Relaxed structures from a DFT study of a Si vacancy near the interface of SiO2 on Si(111)

They can include metastable forms and reference structures, such as a clean host or a free molecule. Learned potentials proposed many of the starting structures, and made any amorphous part.

A periodic cell (H6O85Si181, charge +1, net moment 1 μB), relaxed in r2SCAN:
272
Lattice="11.5491 0 0 0 13.3358 0 -0.2515 0.7446 30.4363" pbc="T T T"
Si 9.564 3.668 0.529
Si 7.637 0.237 0.601
Si 11.426 0.323 0.664
Si 1.984 3.493 0.706
Si 0.058 6.934 0.726
Si 5.601 10.344 0.732
Si 9.596 10.272 0.665
Si 3.798 0.429 0.76
Si 5.688 3.655 0.791
Si 7.642 6.885 0.846
Si 3.795 7.063 0.834
Si 1.896 10.285 0.788
Si 7.665 2.503 1.353
Si 11.482 2.548 1.411
Si 7.6 9.19 1.359
Si 1.865 12.55 1.415
Si 1.938 5.769 1.468
Si 9.639 5.837 1.475
Si 11.508 9.163 1.498
Si 9.552 12.489 1.46
Si 5.699 12.556 1.466
Si 5.683 5.866 1.594
Si 3.844 2.539 1.722
Si 3.775 9.29 1.791
Si 7.664 2.509 3.743
Si 1.701 12.604 3.74
Si 11.482 2.501 3.78
Si 1.91 5.807 3.834
Si 9.608 5.804 3.825
Si 7.622 9.146 3.757
Si 11.487 9.137 3.844
Si 9.554 12.508 3.801
Si 5.793 12.559 3.789
Si 5.682 5.863 3.917
Si 3.819 2.511 4.008
Si 3.775 9.37 4.195
Si 9.569 1.388 4.599
Si -0.021 4.708 4.639
Si 7.655 4.729 4.597
Si 9.55 8.035 4.606
Si 7.636 11.343 4.598
Si 11.493 11.361 4.625
Si 1.861 1.392 4.664
Si 5.772 1.389 4.651
Si 3.796 4.733 4.729
Si 1.872 8.045 4.663
Si 5.714 8.098 4.688
Si 3.762 11.146 6.715
Si 1.849 1.307 7.005
Si 5.732 1.306 6.985
Si 9.562 1.332 6.96
Si -0.051 4.645 6.986
Si 7.651 4.652 6.955
Si 1.83 7.948 6.999
Si 5.748 7.981 7.023
Si 9.552 7.991 6.975
Si 7.635 11.323 6.955
Si 11.477 11.334 6.976
Si 3.792 4.673 7.053
Si 3.79 13.432 7.611
Si 1.845 10.18 7.713
Si 5.699 10.212 7.724
Si 7.65 0.199 7.759
Si 11.463 0.208 7.781
Si 1.866 3.537 7.791
Si 5.729 3.539 7.759
Si 9.564 3.545 7.752
Si 3.789 6.897 7.79
Si 7.651 6.858 7.795
Si 11.465 6.861 7.782
Si 9.555 10.215 7.764
Si 3.788 13.496 10.043
Si 1.863 3.541 10.133
Si 5.741 3.543 10.102
Si 9.563 3.556 10.103
Si -0.057 6.877 10.135
Si 3.79 6.882 10.132
Si 1.851 10.202 10.084
Si 5.697 10.232 10.102
Si 9.563 10.222 10.129
Si 7.642 13.535 10.111
Si 11.459 13.54 10.139
Si 7.637 6.878 10.153
Si 3.81 2.425 10.835
Si -0.08 2.437 10.893
Si 7.657 2.418 10.888
Si 1.873 5.764 10.922
Si 5.699 5.753 10.918
Si 9.571 5.775 10.908
Si -0.075 9.096 10.931
Si 3.775 9.111 10.875
Si 7.632 9.119 10.902
Si 1.849 12.412 10.861
Si 5.712 12.437 10.912
Si 9.534 12.434 10.96
Si -0.075 2.444 13.237
Si 7.672 2.418 13.239
Si 3.824 2.475 13.202
Si 3.771 9.115 13.219
Si 1.84 12.403 13.216
Si 5.695 5.749 13.276
Si 1.886 5.77 13.282
Si 9.589 5.787 13.25
Si -0.086 9.094 13.315
Si 7.639 9.13 13.272
Si 5.711 12.447 13.289
Si 9.509 12.446 13.336
Si 1.893 1.325 13.842
Si 7.668 4.651 13.946
Si 5.722 1.36 14.019
Si -0.047 4.66 14.037
Si 5.7 8.001 13.952
Si 3.773 11.321 14.019
Si 9.579 1.345 14.126
Si 1.875 7.993 14.055
Si 9.517 7.977 14.126
Si -0.113 11.332 14.065
Si 3.776 4.669 14.172
Si 7.593 11.315 14.189
Si 1.934 1.313 16.129
Si 7.694 4.625 16.259
Si 5.697 8.012 16.271
Si 5.716 1.383 16.367
Si -0.015 4.684 16.384
Si 1.888 8.008 16.412
Si 3.741 11.316 16.367
Si 11.374 11.333 16.429
Si 9.611 1.377 16.522
Si 9.482 7.917 16.527
Si 3.776 4.697 16.631
Si 7.55 11.303 16.62
Si 3.802 13.553 17.036
Si 1.767 10.249 17.094
Si 0.075 13.591 17.078
Si 1.816 3.42 17.156
Si 5.802 3.612 17.173
Si 9.617 3.652 17.247
Si 7.454 6.761 17.164
Si -0.033 6.902 17.176
Si 7.609 13.619 17.179
Si 3.857 7.022 17.318
Si 5.555 10.128 17.279
Si 9.49 10.129 17.324
H 3.75 13.582 18.516
O 1.523 2.969 18.733
O 6.923 6.445 18.719
O 1.651 10.3 18.725
O 0.554 13.761 18.658
O 7.416 0.521 18.801
O 6.137 3.856 18.781
O 9.722 3.898 18.883
O 4.14 7.419 18.921
O 5.232 9.831 18.891
O 9.546 9.903 18.972
Si 0.146 6.826 19.513
Si 1.197 1.611 19.561
Si 6.561 5.155 19.667
H 1.175 5.843 19.924
Si 4.526 8.713 19.865
O 10.217 6.29 20.021
O 0.574 8.295 20.113
O 7.981 11.654 20.059
Si 9.517 4.824 20.212
Si 1.601 9.561 20.154
Si 8.024 13.261 20.16
O 2.543 1.085 20.283
Si 8.899 10.365 20.385
O 9.534 13.78 20.353
O 7.925 4.884 20.491
O 3.124 9.171 20.526
O 0.122 1.899 20.726
O 5.31 5.377 20.682
O 7.974 9.247 21.089
O 5.516 8.503 21.152
O 1.11 10.663 21.22
Si 10.625 0.899 21.449
O 10.048 10.731 21.44
O 7.186 13.749 21.416
O 10.181 4.18 21.515
O 4.773 1.409 21.557
Si 3.174 1.476 21.711
Si -0.121 11.298 22.031
O -0.163 12.912 21.975
O 2.708 2.974 22.135
Si 6.684 9.189 22.07
Si 5.173 5.527 22.289
Si 6.041 0.895 22.402
O 9.987 1.801 22.643
O 1.378 6.917 22.646
O 6.287 10.671 22.604
O 6.607 6.125 22.711
O 3.922 6.463 22.752
Si 10.425 3.36 22.87
O 2.662 13.789 22.868
H 0.609 7.334 23.039
O 5.097 4.123 23.092
O 6.647 2.056 23.334
O 0.411 3.4 23.281
O 5.585 13.033 23.361
Si 1.982 3.404 23.527
O 7.038 8.448 23.488
Si 2.55 6.379 23.63
O 0.019 10.828 23.559
Si 6.038 11.596 23.904
Si 6.969 6.933 24.047
Si 6.005 3.289 24.132
O 9.67 4.071 24.095
O 2.414 4.839 24.063
Si 2.282 0.734 24.426
O 8.382 6.381 24.65
O 2.368 2.325 24.671
O 0.759 13.63 24.687
O 7.211 4.095 24.816
O 4.832 11.076 24.84
H 9.867 13.082 24.841
O 7.337 11.748 24.878
Si 0.734 10.593 24.976
O 2.311 10.909 24.964
Si 8.63 4.813 25.051
O 5.744 6.661 25.106
O 2.433 7.16 25.059
O 5.054 2.809 25.348
O 0.623 9.031 25.326
O 3.313 13.28 25.388
Si 3.552 11.695 25.609
Si 11.105 13.072 25.615
Si 1.517 7.952 26.128
O 0.014 11.566 26.05
Si 7.56 12.038 26.456
O 9.111 4.706 26.595
Si 5.714 6.269 26.686
O 7.591 13.622 26.779
Si 5.082 3.233 26.905
O 8.954 11.341 26.905
O 10.913 13.988 26.927
O 5.77 4.695 27.026
O 0.377 7.143 26.978
O 7.062 6.981 27.182
O 2.503 8.604 27.241
O 3.765 11.48 27.205
O 4.39 6.79 27.442
O 6.387 11.421 27.361
O 3.613 3.299 27.549
O 5.902 2.119 27.734
O 8.46 2.499 27.826
O 10.935 3.177 27.785
O 10.645 9.396 27.785
Si 7.321 1.388 27.928
O 1.545 1.761 27.919
Si 9.433 3.769 27.87
O 4.989 9.259 27.88
Si -0.056 1.673 28.014
Si 5.036 10.867 28.003
O 9.494 7.074 28.113
Si 10.931 7.812 28.073
Si 3.823 8.161 28.065
Si 9.317 10.289 28.071
O 8.072 9.252 28.205
Si 7.988 7.639 28.288
Si 2.677 2.634 28.664
O 9.264 4.503 29.314
O 7.36 0.73 29.408
O 11.056 1.096 29.466
O 0.047 7.654 29.535
O 9.475 11.1 29.461
O 3.51 1.588 29.597
O 1.993 3.828 29.553
O 3.486 8.002 29.636
O 4.989 11.244 29.569
H 5.261 4.432 29.748
O 7.296 7.259 29.685
H 1.765 10.924 29.742

A periodic cell (H6O85Si181, charge +1, net moment 1 μB), relaxed in r2SCAN:
272
Lattice="11.5491 0 0 0 13.3358 0 -0.2515 0.7446 30.4363" pbc="T T T"
Si 9.537 3.62 0.543
Si 7.6 0.204 0.632
Si 11.412 0.282 0.624
Si 3.778 0.389 0.737
Si 1.953 3.448 0.717
Si 0.027 6.896 0.723
Si 3.748 6.928 0.723
Si 1.848 10.254 0.672
Si 5.602 10.331 0.671
Si 9.579 10.258 0.654
Si 5.659 3.593 0.811
Si 7.611 6.844 0.834
Si 7.585 9.161 1.329
Si 1.833 12.517 1.28
Si 7.639 2.464 1.379
Si 11.459 2.492 1.411
Si 1.893 5.712 1.474
Si 9.61 5.801 1.469
Si 11.491 9.141 1.469
Si 3.746 9.155 1.5
Si 5.661 12.518 1.484
Si 9.538 12.473 1.453
Si 5.652 5.813 1.57
Si 3.806 2.483 1.74
Si 7.615 9.149 3.73
Si 11.476 2.422 3.785
Si 7.627 2.495 3.768
Si 1.871 5.755 3.835
Si 9.607 5.785 3.82
Si -0.029 9.183 3.816
Si 3.731 9.184 3.84
Si 5.652 12.508 3.834
Si 9.559 12.524 3.802
Si 5.656 5.826 3.899
Si 3.756 2.412 4.027
Si 9.535 1.392 4.614
Si -0.036 4.648 4.643
Si 7.638 4.725 4.596
Si 1.851 8.002 4.614
Si 5.697 8.084 4.629
Si 9.561 8.054 4.59
Si 7.627 11.348 4.6
Si 1.801 1.263 4.697
Si 5.746 1.366 4.673
Si 3.763 4.681 4.722
Si 3.756 11.388 4.68
Si 11.489 11.416 4.656
Si 1.829 1.328 7.034
Si 5.728 1.359 7.018
Si 9.55 1.368 6.977
Si 3.781 4.695 7.046
Si 7.639 4.709 6.956
Si 11.485 4.683 6.989
Si 1.856 8.018 6.967
Si 9.554 8.036 6.958
Si 5.707 8.054 6.982
Si -0.053 11.385 6.992
Si 3.762 11.383 7.017
Si 7.632 11.366 6.96
Si 7.643 0.241 7.783
Si 3.787 0.265 7.818
Si 11.445 0.251 7.825
Si 1.849 3.582 7.794
Si 5.73 3.591 7.773
Si 9.548 3.591 7.761
Si 3.784 6.932 7.777
Si 7.626 6.929 7.77
Si 11.48 6.92 7.76
Si 1.845 10.234 7.774
Si 5.713 10.267 7.78
Si 9.551 10.254 7.765
Si 1.857 3.578 10.145
Si 5.739 3.591 10.118
Si 9.556 3.596 10.111
Si -0.056 6.925 10.122
Si 3.788 6.924 10.126
Si 7.63 6.932 10.14
Si 1.837 10.237 10.126
Si 5.71 10.27 10.142
Si 9.566 10.265 10.14
Si 7.638 13.572 10.135
Si 3.786 0.261 10.18
Si 11.452 13.577 10.177
Si -0.087 2.48 10.908
Si 3.808 2.511 10.911
Si 7.652 2.46 10.902
Si 1.868 5.809 10.918
Si 5.7 5.803 10.922
Si 9.567 5.823 10.893
Si 3.774 9.148 10.891
Si 7.639 9.16 10.926
Si 1.843 12.455 10.905
Si -0.082 9.132 10.957
Si 5.716 12.479 10.956
Si 9.529 12.471 10.985
Si 9.588 5.827 13.241
Si 3.771 9.149 13.232
Si 1.837 12.439 13.25
Si -0.076 2.482 13.251
Si 3.824 2.538 13.257
Si 7.67 2.456 13.251
Si 1.885 5.809 13.285
Si 5.696 5.792 13.284
Si -0.092 9.127 13.335
Si 7.648 9.166 13.294
Si 5.716 12.48 13.322
Si 9.508 12.48 13.36
Si 1.892 1.366 13.862
Si 7.671 4.691 13.948
Si 5.723 1.398 14.039
Si -0.05 4.7 14.039
Si 5.703 8.04 13.963
Si 3.774 11.353 14.043
Si 9.578 1.382 14.137
Si 1.873 8.029 14.064
Si 9.518 8.007 14.142
Si -0.113 11.365 14.087
Si 3.776 4.725 14.201
Si 7.596 11.35 14.218
Si 1.934 1.344 16.146
Si 7.701 4.657 16.261
Si 5.699 8.043 16.28
Si 5.719 1.41 16.381
Si -0.015 4.715 16.387
Si 1.887 8.035 16.42
Si 3.745 11.342 16.39
Si 11.38 11.361 16.446
Si 9.61 1.407 16.531
Si 9.484 7.941 16.536
Si 3.778 4.732 16.649
Si 7.557 11.331 16.644
Si 3.803 13.582 17.049
Si 1.772 10.273 17.113
Si 0.072 13.621 17.087
Si 1.816 3.453 17.167
Si 5.808 3.64 17.171
Si 7.455 6.79 17.168
Si -0.033 6.929 17.186
Si 7.611 13.648 17.196
Si 9.622 3.679 17.257
Si 3.857 7.05 17.324
Si 5.561 10.155 17.297
Si 9.501 10.154 17.326
H 3.757 13.614 18.529
O 0.546 0.457 18.667
O 1.518 3.003 18.743
O 6.923 6.471 18.721
O 1.655 10.309 18.744
O 7.422 0.553 18.817
O 6.159 3.873 18.775
O 9.737 3.913 18.894
O 4.138 7.442 18.926
O 5.241 9.851 18.908
O 9.576 9.915 18.97
Si 0.166 6.83 19.52
Si 1.197 1.641 19.567
Si 6.569 5.175 19.662
H 1.205 5.843 19.896
Si 4.536 8.726 19.875
O 10.246 6.29 20.048
O 8 11.669 20.035
O 0.597 8.293 20.13
Si 9.527 4.833 20.228
Si 1.613 9.567 20.172
Si 8.036 13.274 20.166
O 2.546 1.106 20.274
Si 8.912 10.379 20.373
O 9.541 13.804 20.364
O 7.933 4.908 20.485
O 3.139 9.188 20.545
O 0.129 1.924 20.738
O 5.306 5.386 20.663
O 5.533 8.492 21.15
O 7.986 9.252 21.057
O 1.117 10.659 21.243
O 10.049 10.748 21.437
O 7.2 13.733 21.432
Si 10.64 0.911 21.456
O 4.783 1.4 21.537
O 10.158 4.18 21.543
Si 3.185 1.474 21.703
Si -0.12 11.307 22.034
O -0.142 12.919 21.957
O 2.731 2.967 22.148
Si 6.709 9.182 22.052
Si 5.183 5.531 22.272
Si 6.037 0.88 22.399
O 1.366 6.792 22.595
O 6.302 10.661 22.581
O 10.018 1.798 22.668
O 6.628 6.127 22.666
O 3.926 6.455 22.743
O 2.672 13.776 22.849
Si 10.445 3.361 22.891
H 0.571 7.176 22.971
O 5.119 4.121 23.062
O 6.634 2.032 23.346
O 0.438 3.435 23.274
O 5.561 13.012 23.341
Si 2.005 3.392 23.541
O 7.089 8.44 23.462
Si 2.549 6.342 23.611
O -0.01 10.849 23.566
Si 6.034 11.581 23.881
Si 7.012 6.919 24.005
Si 6.003 3.285 24.119
O 9.703 4.042 24.14
O 2.472 4.811 24.095
Si 2.28 0.703 24.407
O 8.413 6.358 24.624
O 0.754 13.601 24.65
O 2.361 2.292 24.672
O 7.218 4.086 24.789
O 4.822 11.041 24.798
O 7.337 11.749 24.845
H 9.86 13.06 24.836
O 2.297 10.862 24.942
O 5.782 6.632 25.047
O 2.378 7.167 25.006
Si 0.712 10.585 24.973
Si 8.634 4.793 25.056
O 5.04 2.831 25.335
O 0.561 9.025 25.313
O 3.3 13.236 25.368
Si 3.543 11.649 25.578
Si 11.105 13.065 25.599
Si 1.471 7.944 26.092
O 0.021 11.567 26.059
Si 7.542 11.981 26.435
O 9.059 4.69 26.616
Si 5.722 6.265 26.628
O 7.523 13.549 26.826
O 10.924 0.67 26.89
Si 5.078 3.243 26.896
O 8.943 11.3 26.888
O 5.781 4.7 27.016
O 0.354 7.125 26.964
O 7.034 7.021 27.157
O 2.473 8.605 27.187
O 3.759 11.423 27.171
O 4.356 6.794 27.277
O 6.371 11.258 27.256
O 3.607 3.305 27.541
O 5.902 2.126 27.716
O 8.472 2.432 27.802
O 10.926 3.189 27.76
O 10.634 9.373 27.793
Si 7.296 1.359 27.941
O 1.534 1.757 27.946
Si 9.407 3.733 27.871
Si -0.072 1.683 27.999
Si 3.76 8.086 28.017
O 4.905 9.219 28.043
Si 5.024 10.827 27.989
O 9.473 7.049 28.095
Si 10.912 7.785 28.067
Si 9.311 10.273 28.076
Si 7.971 7.622 28.285
O 8.07 9.236 28.254
Si 2.68 2.634 28.666
O 9.223 4.443 29.326
O 7.308 0.734 29.435
O 10.971 1.113 29.43
O 0.018 7.617 29.532
O 3.364 7.688 29.524
O 9.472 11.111 29.451
O 5.074 11.36 29.508
O 3.545 1.601 29.584
O 1.994 3.82 29.562
H 1.613 10.887 29.617
O 7.279 7.208 29.673
H 5.229 4.357 29.768

A periodic cell (H6O85Si181, charge +2), relaxed in r2SCAN:
272
Lattice="11.5491 0 0 0 13.3358 0 -0.2515 0.7446 30.4363" pbc="T T T"
H 1.872 11.647 0.245
Si 9.547 3.719 0.506
Si 7.604 0.295 0.602
Si 11.093 0.493 0.593
Si 9.577 10.274 0.634
Si 4.18 0.668 0.692
Si 1.966 3.539 0.65
Si 0.079 7.044 0.711
Si 3.708 7.082 0.714
Si 5.585 10.326 0.652
Si 5.693 3.735 0.756
Si 7.63 6.891 0.816
Si 7.589 9.19 1.348
Si 7.652 2.551 1.36
Si 11.488 2.61 1.42
Si 1.902 5.793 1.463
Si 9.657 5.903 1.47
Si 11.528 9.297 1.549
Si 1.834 10.822 1.496
Si 5.725 12.483 1.524
Si 9.486 12.452 1.502
Si 5.638 5.948 1.571
Si 3.697 9.303 1.596
Si 3.829 2.668 1.737
Si 1.842 12.201 3.613
Si 7.647 2.449 3.755
Si 11.485 2.438 3.787
Si 1.874 5.747 3.831
Si 9.589 5.757 3.819
Si 7.615 9.117 3.751
Si 5.683 5.778 3.895
Si 3.812 9.086 3.918
Si 11.432 9.078 3.882
Si 9.552 12.444 3.855
Si 5.676 12.461 3.88
Si 3.785 2.43 4.013
Si 1.831 1.185 4.473
Si 5.751 1.337 4.65
Si 9.552 1.341 4.586
Si 11.5 4.648 4.626
Si 7.642 4.66 4.58
Si 1.846 7.98 4.618
Si 9.508 7.975 4.616
Si 7.616 11.319 4.604
Si 11.463 11.296 4.639
Si 3.768 4.674 4.71
Si 5.737 7.994 4.659
Si 3.762 11.308 4.663
Si 1.838 1.258 6.893
Si 7.641 4.668 6.947
Si 5.727 1.327 6.999
Si 9.555 1.335 6.954
Si -0.058 4.653 6.975
Si 3.779 4.666 7.036
Si 1.853 7.982 6.97
Si 5.72 8.004 7.006
Si 9.538 7.989 6.981
Si 3.772 11.336 7.012
Si 7.63 11.322 6.968
Si 11.47 11.329 6.986
Si 1.851 3.502 7.721
Si 9.555 3.555 7.74
Si 3.777 0.225 7.767
Si 7.644 0.205 7.757
Si 11.462 0.209 7.762
Si 5.727 3.557 7.754
Si 3.781 6.895 7.774
Si 7.627 6.876 7.788
Si 11.478 6.882 7.756
Si 1.838 10.204 7.757
Si 5.706 10.226 7.777
Si 9.549 10.212 7.768
Si 1.855 3.529 10.087
Si 5.735 3.556 10.101
Si 9.556 3.561 10.092
Si -0.058 6.888 10.115
Si 3.784 6.887 10.119
Si 7.627 6.887 10.149
Si 1.834 10.201 10.109
Si 5.709 10.229 10.132
Si 9.557 10.222 10.133
Si 7.636 13.541 10.11
Si 11.459 13.547 10.126
Si 3.778 13.566 10.138
Si -0.083 2.442 10.877
Si 7.651 2.426 10.88
Si 3.802 2.475 10.88
Si 1.866 5.757 10.889
Si 5.694 5.763 10.915
Si 9.569 5.783 10.886
Si -0.084 9.097 10.944
Si 3.771 9.113 10.879
Si 7.636 9.121 10.922
Si 1.841 12.422 10.875
Si 5.709 12.448 10.923
Si 9.534 12.44 10.948
Si -0.077 2.45 13.222
Si 7.667 2.424 13.229
Si 3.817 2.507 13.228
Si 9.586 5.793 13.231
Si 3.766 9.116 13.217
Si 1.832 12.409 13.222
Si 1.881 5.768 13.258
Si 5.689 5.758 13.274
Si -0.096 9.093 13.321
Si 7.642 9.132 13.283
Si 5.709 12.452 13.291
Si 9.507 12.451 13.326
Si 1.89 1.335 13.84
Si 7.668 4.658 13.933
Si 5.718 1.369 14.013
Si -0.05 4.666 14.019
Si 1.872 7.991 14.043
Si 5.699 8.008 13.953
Si 3.771 11.324 14.017
Si 9.578 1.351 14.111
Si 9.515 7.975 14.13
Si -0.116 11.336 14.063
Si 3.771 4.691 14.185
Si 7.593 11.322 14.19
Si 1.93 1.317 16.125
Si 7.694 4.628 16.245
Si 5.694 8.014 16.269
Si 5.711 1.385 16.356
Si -0.019 4.688 16.366
Si 1.884 8.004 16.399
Si 3.739 11.316 16.363
Si 11.373 11.335 16.421
Si 9.606 1.381 16.505
Si 9.48 7.913 16.522
Si 3.772 4.706 16.633
Si 7.551 11.307 16.617
Si 3.8 13.555 17.031
Si 1.814 3.428 17.147
Si 1.769 10.247 17.087
Si 0.071 13.595 17.069
Si 5.803 3.613 17.158
Si 9.62 3.655 17.237
Si 7.453 6.762 17.158
Si -0.034 6.902 17.17
Si 7.607 13.626 17.168
Si 3.855 7.026 17.315
Si 5.557 10.132 17.278
Si 9.496 10.129 17.307
H 3.755 13.584 18.511
O 0.54 13.77 18.649
O 1.511 2.982 18.721
O 6.922 6.441 18.71
O 1.652 10.286 18.717
O 7.415 0.537 18.788
O 6.149 3.845 18.764
O 9.729 3.893 18.873
O 4.134 7.421 18.917
O 5.232 9.834 18.888
O 9.568 9.898 18.951
Si 1.189 1.622 19.546
Si 0.153 6.815 19.504
Si 6.566 5.146 19.651
H 1.184 5.827 19.9
Si 4.526 8.713 19.86
O 10.225 6.281 20.018
O 7.988 11.653 20.009
O 0.582 8.281 20.109
Si 1.603 9.551 20.148
Si 8.027 13.258 20.137
Si 9.521 4.817 20.203
O 2.54 1.093 20.256
O 9.533 13.785 20.339
Si 8.904 10.366 20.351
O 7.928 4.876 20.477
O 3.127 9.172 20.527
O 0.12 1.91 20.716
O 5.306 5.361 20.657
O 7.977 9.244 21.045
O 5.521 8.492 21.141
O 1.106 10.65 21.212
Si 10.628 0.898 21.43
O 10.037 10.742 21.417
O 7.188 13.717 21.403
O 4.777 1.407 21.522
O 10.175 4.175 21.514
Si 3.178 1.474 21.68
O -0.151 12.913 21.943
Si 6.698 9.184 22.037
Si -0.128 11.3 22.004
O 2.721 2.97 22.122
Si 5.177 5.519 22.261
Si 6.037 0.882 22.371
O 9.999 1.79 22.638
O 1.369 6.832 22.585
O 6.302 10.665 22.573
O 6.619 6.116 22.666
O 3.925 6.45 22.727
O 2.666 13.782 22.835
Si 10.439 3.348 22.859
H 0.576 7.223 22.958
O 5.106 4.119 23.073
O 6.65 2.038 23.307
O 0.426 3.401 23.268
O 5.559 13.025 23.329
Si 1.997 3.393 23.515
O 7.075 8.442 23.45
O -0.01 10.846 23.54
Si 2.545 6.351 23.59
Si 6.033 11.593 23.864
Si 7 6.924 23.994
Si 6.014 3.274 24.1
O 9.691 4.041 24.102
O 2.443 4.819 24.066
Si 2.282 0.718 24.39
O 8.404 6.361 24.611
O 2.376 2.306 24.656
O 0.753 13.63 24.652
O 7.217 4.079 24.793
O 4.83 11.055 24.798
O 7.334 11.773 24.837
H 9.856 13.076 24.815
Si 0.716 10.587 24.941
O 2.299 10.877 24.918
Si 8.635 4.796 25.023
O 2.397 7.161 24.999
O 5.777 6.652 25.053
O 5.069 2.786 25.324
O 0.577 9.027 25.289
O 3.298 13.251 25.357
Si 3.541 11.663 25.558
Si 11.103 13.064 25.573
O 0.019 11.568 26.028
Si 1.496 7.957 26.07
Si 7.548 12.029 26.417
O 9.087 4.692 26.582
Si 5.727 6.266 26.626
O 7.558 13.605 26.795
Si 5.087 3.231 26.869
O 8.946 11.348 26.879
O 10.91 13.986 26.892
O 5.761 4.694 26.997
O 0.386 7.151 26.971
O 2.507 8.632 27.148
O 7.064 6.973 27.16
O 3.753 11.443 27.157
O 4.38 6.797 27.322
O 6.377 11.358 27.282
O 3.608 3.273 27.511
O 5.902 2.139 27.738
O 10.637 9.409 27.745
O 8.475 2.47 27.847
O 10.932 3.181 27.773
Si 7.307 1.384 27.928
Si 9.42 3.765 27.852
Si -0.078 1.672 27.972
O 1.528 1.731 27.953
Si 10.934 7.832 28.05
Si 3.791 8.131 27.988
O 4.958 9.243 27.957
Si 9.308 10.291 28.038
Si 5.027 10.855 27.959
O 9.504 7.079 28.098
O 8.069 9.249 28.184
Si 7.992 7.635 28.261
Si 2.666 2.641 28.628
O 9.258 4.507 29.295
O 7.317 0.739 29.425
O 10.992 1.092 29.435
O 9.47 11.097 29.437
O 2.007 3.837 29.519
O 0.042 7.721 29.523
O 3.38 7.826 29.517
O 5.027 11.335 29.502
O 3.514 1.577 29.578
H 5.247 4.432 29.715
O 7.303 7.248 29.661
